ZnTe (F-43m)
functional: r²SCAN+rVV10
remark: of the electrons alone, at long wavelengths
n: 2.79
Δn: 0.000
observed: refractive index = 2.8 (zincblende, at 1030 nm)

zinc blende beryllium selenide (F-43m), at the r2SCAN geometry
functional: B3LYP
computed band-gap energy: 4.15 eV
observed: band gap = 4.2 eV